DFT results

r2SCAN run on YCuZn in P-6m2 finished: closest Cu–Zn contact distance = 2.47 Å, closest Y–Cu contact distance = 3.07 Å
r2SCAN+rVV10 run on C18H16CuNa2O16 in P-1 finished: single-crystal elastic constant C24 = -4.1 GPa, single-crystal elastic constant C25 = -7.1 GPa, single-crystal elastic constant C26 = 4.0 GPa, single-crystal elastic constant C34 = -6.3 GPa, single-crystal elastic constant C35 = -20.4 GPa, single-crystal elastic constant C36 = 9.7 GPa
r2SCAN run on Rb2In2B2P4O16(OH)2 in P-1 finished: m* of holes at 13° from the a-axis = 4.4 m0, hole effective mass along a direction 9° from [01−1] = 7.6 m0
r2SCAN+rVV10 shifted to the HSE06 gap run on TlCeS2Cl in P21/m finished: n (λ = 589 nm, E at 3° to c) = 2.73, index of refraction at 589 nm approximately perpendicular to the bc-plane = 3.06, nb(589 nm) = 3.26